First-principles data

amorphous Si3N4 with 4.3 NH2 and 4.3 NH per nm², reaction Ru(dmbd)(CO)3 → Ru(dmbd)(CO)2* + CO (Ru(dmbd)(CO)3 = tricarbonyl(2,3-dimethylbutadiene)ruthenium) at a full inhibitor layer of butanal (bound by butanal → C4H8O*; 0.9 per nm²), 1.16 nm² cell, gas at 10 Pa
functional: transition-state theory on ωB97M-V//r2SCAN+rVV10
remark: not checked against measurements; a spectator ligand has slipped on or left its metal; from a constrained structure, not a true saddle; its edge-sharing tetrahedra may be unusually reactive; one patch of a glass that a learned potential made; the constraint may raise the top; the slab has a lower form; the true top may be higher; with estimated vibrations
lg(r_net / s⁻¹) per site, competing pathways excluded, T = 150 °C: -12.9
lg(r_net / s⁻¹) per site, competing pathways excluded, T = 250 °C: -10.3
lg(r_net / s⁻¹) per site, competing pathways excluded, T = 350 °C: -8.6

methylated amorphous SiO2 (a model of SiOCH), with 2.8 Si-CH3 and 1.4 OH per nm², reaction O-H* + Mo(NtBu)2(NMe2)2 → O-Mo(NtBu)2(NMe2)* + HNMe2 (Mo(NtBu)2(NMe2)2 = bis(tert-butylimido)bis(dimethylamido)molybdenum), 1.45 nm² cell, gas at 10 Pa
functional: transition-state theory on optB88-vdW//r2SCAN+rVV10
remark: r2SCAN+rVV10 missed its lab check on sticking probabilities; one patch of a glass that a learned potential made; the slab may have a lower form
lg(r_net / s⁻¹) per site, competing pathways excluded, T = 150 °C: 4.2
lg(r_net / s⁻¹) per site, competing pathways excluded, T = 250 °C: 4.1
lg(r_net / s⁻¹) per site, competing pathways excluded, T = 350 °C: 4.0
lg(r_net / s⁻¹) per site, competing pathways excluded, T = 450 °C: 3.6

clean Ru(0001) surface, reaction [C6H5N]H* + Ru(EtCp)(NC4H4) → [C6H5N]Ru(NC4H4)* + EtCpH (Ru(EtCp)(NC4H4) = (ethylcyclopentadienyl)(pyrrolyl)ruthenium) at a full inhibitor layer of aniline (bound by aniline → C6H6N* + ½ H2; 1.9 per nm²), A = 1.57 nm², P = 10 Pa
functional: transition-state theory on r2SCAN+rVV10
remark: not checked against measurements; a higher saddle may lie on the way; other bonds change too; with estimated vibrations
lg(r_net / s⁻¹) per site, competing pathways excluded, T = 150 °C: -9.3
lg(r_net / s⁻¹) per site, competing pathways excluded, T = 250 °C: -5.0
lg(r_net / s⁻¹) per site, competing pathways excluded, T = 350 °C: -2.1

amorphous Al2O3 surface with an OH density of 7.2 nm⁻², reaction C4H12NOSi* + H* → C4H13NOSi at a full inhibitor layer of bis(dimethylamino)dimethylsilane (bound by SiMe2(NMe2)2 + H* → SiC4H12N* + C2H7N; 1.8 per nm²), A = 1.11 nm² per cell
functional: transition-state theory on optB88-vdW//r2SCAN+rVV10
remark: r2SCAN+rVV10 missed its lab check on layers' densities and losses; one patch of a glass that a learned potential made; the slab has a lower form
lg(r_net / s⁻¹) per site, competing pathways excluded, T = 150 °C: -0.9
lg(r_net / s⁻¹) per site, competing pathways excluded, T = 250 °C: 3.0
lg(r_net / s⁻¹) per site, competing pathways excluded, T = 350 °C: 5.6
lg(r_net / s⁻¹) per site, competing pathways excluded, T = 450 °C: 7.5

amorphous HfO2 surface with an OH density of 6.7 nm⁻², reaction OH* + ethanedithiol → C2H5S2* + H2O (ethanedithiol = 1,2-ethanedithiol), A = 1.19 nm², P = 10 Pa
functional: transition-state theory on optB88-vdW//r2SCAN+rVV10
remark: r2SCAN+rVV10 missed its lab check on sticking probabilities; a lower path may exist; one patch of a glass that a learned potential made; the product isn't quite the equation's
lg(r_net / s⁻¹) per site, competing pathways excluded, T = 150 °C: 3.5
lg(r_net / s⁻¹) per site, competing pathways excluded, T = 250 °C: 3.9
lg(r_net / s⁻¹) per site, competing pathways excluded, T = 350 °C: 3.4
lg(r_net / s⁻¹) per site, competing pathways excluded, T = 450 °C: 3.0

clean W(110) surface, reaction [C2H3O2]* + Mo(MeCp)(CO)2(NO) → [C2H3O2]Mo(MeCp)(CO)(NO)* + CO (Mo(MeCp)(CO)2(NO) = dicarbonyl(methylcyclopentadienyl)(nitrosyl)molybdenum) at a full inhibitor layer of acetic acid (bound by AcOH → C2H3O2* + ½ H2; 7.4 per nm²), less one molecule per cell,, A = 1.48 nm², P = 10 Pa
functional: transition-state theory on rev-vdW-DF2//r2SCAN+rVV10
remark: not checked against measurements; an unconfirmed saddle; with estimated vibrations
lg(r_net / s⁻¹) per site, competing pathways excluded, T = 150 °C: -27.3
lg(r_net / s⁻¹) per site, competing pathways excluded, T = 250 °C: -23.0
lg(r_net / s⁻¹) per site, competing pathways excluded, T = 350 °C: -20.1

bare (100) face of TiN, reaction WCl5 → WCl4* + Cl* at a full inhibitor layer of acetylacetone (enol) (bound by Hacac → C5H7O2* + ½ H2; 3.4 per nm²), less one molecule per cell,, A = 1.78 nm², P = 10 Pa
functional: transition-state theory on rev-vdW-DF2//r2SCAN+rVV10
remark: not checked against measurements; from a constrained structure, not a true saddle; its electronic state is in doubt; with estimated vibrations
lg(r_net / s⁻¹) per site, competing pathways excluded, T = 250 °C: 4.1
lg(r_net / s⁻¹) per site, competing pathways excluded, T = 400 °C: 4.0
lg(r_net / s⁻¹) per site, competing pathways excluded, T = 550 °C: 4.0

bare Mo(110), reaction MoO2(acac)2 → C10H13MoO6* + H* (by C-H scission; MoO2(acac)2 = bis(acetylacetonato)dioxomolybdenum) at a full inhibitor layer of aniline (bound by aniline → C6H6N* + ½ H2; 2.6 per nm²), 1.54 nm² cell, gas at 10 Pa
functional: transition-state theory on r2SCAN+rVV10
remark: not checked against measurements; a product has no bond to the surface, and might desorb; assumes that the H is carried off; with estimated vibrations
lg(r_net / s⁻¹) per site, competing pathways excluded, T = 150 °C: -8.0
lg(r_net / s⁻¹) per site, competing pathways excluded, T = 250 °C: -7.5
lg(r_net / s⁻¹) per site, competing pathways excluded, T = 350 °C: -7.1